Computed values

Compound  Case  Theory  Remark  E_B(Mo 3d5/2) (E_F = 0, calibrated to one experimental line) [eV]  Mo 3d5/2 CLS relative to the substrate component [eV]  ΔBE_initial(Mo 3d5/2) vs. substrate peak [eV]  Mo 3d5/2 core-level shift from the substrate line (final-state part only) [eV]
bare Mo(110)  surface Mo atom (bonded to 10 Mo, and to 3 C of the adsorbate; level with the adsorbate-free surface's top heavy atom) beside intact adsorbed RuCp2, coverage 0.89 per nm²  r²SCAN ΔSCF on r²SCAN+rVV10 geometries  its lab check passed, but had no case like this; partly dissociated, with a bond stretched by over 18%  227.70  -0.20  -0.15  -0.05